PBEsol+SOC predicts that orthorhombic ZrMoS$_{4}$ (Cmmm) has a mean density of states in a window of roughly ±0.2 eV centred on E$_{F}$ of 0.770 states/eV per atom.
TPSS gives orthorhombic NiPtCoMn (Pmm2) (under biaxial strain of -0.5% in the (100) plane) a mean density of states in a window of roughly ±0.2 eV centred on E$_{F}$ of 0.885 states/eV per atom, an avg. Fermi velocity v$_{F}$ of 2.773 10⁵ m/s, a spin polarization around the Fermi energy of -24.82 % and a largest single-site spin moment (m$_{max}$) of 3.289 μB.
PBEsol predicts that rhombohedral Ni$_{2}$PdPt (R3m) (in the FePdNi$_{2}$ lattice) has a mean density of states in a window of roughly ±0.2 eV centred on E$_{F}$ of 1.467 states/eV per atom, an avg. Fermi velocity v$_{F}$ of 2.937 10⁵ m/s, a spin polarization around the Fermi energy of -57.37 % and a largest single-site spin moment (m$_{max}$) of 0.731 μB.
PBEsol gives Cu3Au-type Pt$_{3}$Ti (under biaxial strain of +1% in the (110) plane) (remark: doubtful: the k-mesh, or the interpolation on it, may be too coarse) a mean density of states in a window of roughly ±0.2 eV centred on E$_{F}$ of 0.372 states/eV per atom.
PBEsol gives FeCo4Ni (P3m1) (-0.5% biaxial strain in the (0001) plane) a mean density of states in a window of roughly ±0.2 eV centred on E$_{F}$ of 0.924 states/eV per atom, a spin polarization around the Fermi energy of -52.22 %, a largest single-site spin moment (m$_{max}$) of 2.218 μB, a strain energy E$_{s}$ of 1.025 meV/atom and a direction-averaged in-plane stress σ$_{ip}$ (positive for tension) of -2.494 GPa.
PBEsol gives Ti3AlC (Pm-3m) a mean density of states in a window of roughly ±0.2 eV centred on E$_{F}$ of 0.582 states/eV per atom, a directionally averaged bare plasma frequency of 3.114 eV and a ρ$_{0λ}$ averaged over transport directions of 15.91 10⁻¹⁶ Ω m².
PBE predicts that cubic VPbO$_{3}$ has a mean density of states in a window of roughly ±0.2 eV centred on E$_{F}$ of 0.394 states/eV per atom, a spin polarization around the Fermi energy of 34.56 % and a largest single-site spin moment (m$_{max}$) of 0.630 μB.
PBE gives tetragonal Fe$_{2}$Ba$_{2}$OS$_{2}$F$_{2}$ (I4/mmm) a mean density of states in a window of roughly ±0.2 eV centred on E$_{F}$ of 0.389 states/eV per atom, a spin polarization around the Fermi energy of -32.15 % and a largest single-site spin moment (m$_{max}$) of 3.307 μB.
PBE gives Hf2Ge (I4/mcm) (+3% biaxial strain in the (100) plane) a mean density of states in a window of roughly ±0.2 eV centred on E$_{F}$ of 0.452 states/eV per atom, a strain energy E$_{s}$ of 28.25 meV/atom and a direction-averaged in-plane stress σ$_{ip}$ (positive for tension) of 7.145 GPa.
PBEsol gives rock-salt TiN (Fm-3m) a mean density of states in a window of roughly ±0.2 eV centred on E$_{F}$ of 0.403 states/eV per atom and an avg. Fermi velocity v$_{F}$ of 7.347 10⁵ m/s.
LDA gives CuBiH4 (Cmmm) (at 4 GPa) a mean density of states in a window of roughly ±0.2 eV centred on E$_{F}$ of 0.225 states/eV per atom.
PBEsol gives orthorhombic TiHfN (Pmn2$_{1}$) a mean density of states in a window of roughly ±0.2 eV centred on E$_{F}$ of 0.459 states/eV per atom.
r2SCAN gives CaCu5-type Cu$_{5}$Y (remark: doubtful: the average over energy may be far from the value at the Fermi level itself, and can even change the other way) a mean density of states in a window of roughly ±0.2 eV centred on E$_{F}$ of 0.519 states/eV per atom.
PBE gives monoclinic Ni$_{2}$Pd$_{3}$VSiGe$_{2}$ (Pm) (under biaxial strain of +2.4% in the (001) plane) a mean density of states in a window of roughly ±0.2 eV centred on E$_{F}$ of 0.646 states/eV per atom, a spin polarization around the Fermi energy of -12.67 % and a largest single-site spin moment (m$_{max}$) of 0.986 μB.
LDA gives monoclinic SnZrSe$_{4}$ (C2/m) (uniaxially strained by -1% along [001]) (remark: doubtful) a mean density of states in a window of roughly ±0.2 eV centred on E$_{F}$ of 0.271 states/eV per atom.
PBE predicts that a freestanding sheet of SnTaS$_{4}$ (biaxial strain ε$_{∥}$ = -1.2%) has a mean density of states in a window of roughly ±0.2 eV centred on E$_{F}$ of 0.432 states/eV per atom and a mean in-plane 2D stress (positive = tensile) of -0.979 N/m.
r2SCAN predicts that orthorhombic TaGa (Cmmm) has a mean density of states in a window of roughly ±0.2 eV centred on E$_{F}$ of 0.355 states/eV per atom and an avg. Fermi velocity v$_{F}$ of 6.107 10⁵ m/s.
RPBE predicts that hexagonal Mn$_{2}$Sc$_{2}$N$_{3}$Cl$_{3}$ (P$\bar{6}$m2) has a mean density of states in a window of roughly ±0.2 eV centred on E$_{F}$ of 0.168 states/eV per atom, a spin polarization around the Fermi energy of 65.42 % and a largest single-site spin moment (m$_{max}$) of 3.997 μB.
LDA gives AuScH₄ (Cmmm) (at the lattice parameters of AuGaH₄) a mean density of states in a window of roughly ±0.2 eV centred on E$_{F}$ of 0.188 states/eV per atom.
r2SCAN gives TaTiSi (P3212) a mean density of states in a window of roughly ±0.2 eV centred on E$_{F}$ of 0.788 states/eV per atom.
PBEsol gives tetragonal LaC2 (I4/mmm) (+1.6% uniaxial strain along [001]) a mean density of states in a window of roughly ±0.2 eV centred on E$_{F}$ of 0.341 states/eV per atom, an avg. Fermi velocity v$_{F}$ of 7.325 10⁵ m/s, a strain energy E$_{s}$ of 4.168 meV/atom and a uniaxial tensile stress (negative in compression) of 5.320 GPa.
PBEsol gives monoclinic NbTaSe$_{5}$ (Pm) a mean density of states in a window of roughly ±0.2 eV centred on E$_{F}$ of 0.605 states/eV per atom.
PBEsol predicts that monoclinic Pt$_{2}$Ni$_{3}$PdSi$_{2}$ (Pm) (in the PdNi$_{3}$Ge$_{2}$Si$_{2}$ lattice) (remark: doubtful) has a mean density of states in a window of roughly ±0.2 eV centred on E$_{F}$ of 0.352 states/eV per atom.
r2SCAN predicts that Sn2GePb (Pmm2) has a mean density of states in a window of roughly ±0.2 eV centred on E$_{F}$ of 0.101 states/eV per atom.
PBE gives orthorhombic Al$_{4}$CuRh (Cmmm) (under 5 GPa) a mean density of states in a window of roughly ±0.2 eV centred on E$_{F}$ of 0.399 states/eV per atom.
PBE predicts that CsCl-type PdMg (Pm$\bar{3}$m) has a mean density of states in a window of roughly ±0.2 eV centred on E$_{F}$ of 0.426 states/eV per atom.
optB86b-vdW gives a freestanding sheet of NbCrS$_{4}$ (remark: not the ground state) a mean density of states in a window of roughly ±0.2 eV centred on E$_{F}$ of 0.519 states/eV per atom, a spin polarization around the Fermi energy of 36.57 % and a largest single-site spin moment (m$_{max}$) of 2.541 μB.
r2SCAN gives trigonal niobium subcarbide (Nb$_{2}$C) (P$\bar{3}$m1) (under biaxial strain of +1% in the (0001) plane) a mean density of states in a window of roughly ±0.2 eV centred on E$_{F}$ of 0.348 states/eV per atom, a strain energy E$_{s}$ of 4.457 meV/atom and a direction-averaged in-plane stress σ$_{ip}$ (positive for tension) of 4.947 GPa.
PBE gives L12 Pt$_{3}$Cu (shear strain of +1.2% between the [110] and [001] directions) a mean density of states in a window of roughly ±0.2 eV centred on E$_{F}$ of 0.857 states/eV per atom, a strain energy E$_{s}$ of 0.654 meV/atom and a τ$_{shear}$ of 1.187 GPa.
PBE+D3(BJ) gives KCuH2S2 (P-4m2) (at 8 GPa) a mean density of states in a window of roughly ±0.2 eV centred on E$_{F}$ of 0.021 states/eV per atom.
PBEsol gives Ti2Mo2CN (Imm2) (-0.8% biaxial strain in the (100) plane) a mean density of states in a window of roughly ±0.2 eV centred on E$_{F}$ of 0.748 states/eV per atom, a strain energy E$_{s}$ of 2.622 meV/atom and a direction-averaged in-plane stress σ$_{ip}$ (positive for tension) of -4.247 GPa.
PBE predicts that orthorhombic cobalt tetraphosphide (CoP$_{4}$) (Immm) has a mean density of states in a window of roughly ±0.2 eV centred on E$_{F}$ of 0.482 states/eV per atom.